| compound | case | theory | remark | bond distance R(V–O) [angstrom] | bond distance R(V–Cl) [angstrom] | distance from adsorbate V to the bonded surface N atom [angstrom] | height above the topmost non-hydrogen atom of the adsorbate-free surface [angstrom] |
|---|---|---|---|---|---|---|---|
| β-Si3N4(0001) with 6.0 NH2 and 6.0 NH per nm² | V atom (in Cl2OV; bonded to O and 2 Cl, and to N of the surface) of the adsorbed product of the step N-H* + VOCl3 → N-VOCl2* + HCl, coverage 0.67 per nm² | r2SCAN+rVV10 | the product may have lower forms | 1.58 | 2.18 | 1.77 | 1.7 |